DFT results

A substitutional Mg impurity at the Zn site paired with a Zn-site vacancy in InGaZnO4 in P2/m (Ga and Zn ordered in rows, charge -1, spin 1/2, about C1 symmetry, nucleus: Ga with 4 O at 1.82 to 1.89 Å, 2.39 Å from the atom with the most spin) was studied in r2SCAN on HSE06 geometries (remark: this charge is never the stable one), where its ⁶⁹Ga quadrupole coupling constant equals -18.9 MHz and its Voronoi spin population of the atom equals -0.005 electrons.

Within r2SCAN+rVV10, the reaction [C2H3O2]* + Hf(MeCp)2Me2 → Me* + [C2H3O2]Hf(MeCp)2Me (Hf(MeCp)2Me2 = dimethylbis(methylcyclopentadienyl)hafnium) at a full inhibitor layer of acetic acid (bound by AcOH + OH* → C2H3O2* + H2O; 3.4 per nm²) on amorphous SiO2 surface with an OH density of 4.1 nm⁻² (1.45 nm² supercell) (remark: not checked against measurements; an unconfirmed saddle; one patch of a glass that a learned potential made; the slab has a lower form) is found to have a transition-state energy relative to the separated reactants of 0.61 eV and an activation barrier from the adsorbed state of 1.49 eV.